1. orthorhombic bismuth metasilicate (Cmc2_1, orthorhombic): DD-r²SCANH with spin-orbit coupling Eg^dir − Eg (DD-r2SCANH) 0.05 eV
2. cubic Sc3YO6 (Ia-3, cubic): DD-r²SCANH with spin-orbit coupling Eg^dir − Eg (DD-r2SCANH) 0.06 eV
3. orthorhombic Sn3TiO8 (Immm, orthorhombic): DD-r²SCANH with spin-orbit coupling Eg^dir − Eg (DD-r2SCANH) 0.04 eV
4. wurtzite-derived MoZn3N4: DD-r²SCANH with spin-orbit coupling Eg^dir − Eg (DD-r2SCANH) 0.27 eV
5. Ca4Bi2O9 (P-3c1): DD-r²SCANH with spin-orbit coupling Eg^dir − Eg (DD-r2SCANH) 0.07 eV
6. orthorhombic InLa3O6 (Cmc2_1, orthorhombic): DD-r²SCANH with spin-orbit coupling Eg^dir − Eg (DD-r2SCANH) 0.16 eV
7. monoclinic SnGe2O6 (C2/c, monoclinic): DD-r²SCANH with spin-orbit coupling Eg^dir − Eg (DD-r2SCANH) 0.11 eV
8. hexagonal Sn3BaO4 (P-62c, hexagonal): DD-r²SCANH with spin-orbit coupling Eg^dir − Eg (DD-r2SCANH) 0.00 eV
9. CdGeN2 (Pna21): DD-r²SCANH with spin-orbit coupling Eg^dir − Eg (DD-r2SCANH) 0.00 eV
10. hexagonal GaYO3 (P6_3cm, hexagonal): DD-r²SCANH with spin-orbit coupling Eg^dir − Eg (DD-r2SCANH) 0.03 eV
11. cubic WRa3O6 (Fm-3m, cubic): DD-r²SCANH with spin-orbit coupling Eg^dir − Eg (DD-r2SCANH) 0.00 eV
12. Hg3Te2Br2 (I213): DD-r²SCANH with spin-orbit coupling Eg^dir − Eg (DD-r2SCANH) 0.05 eV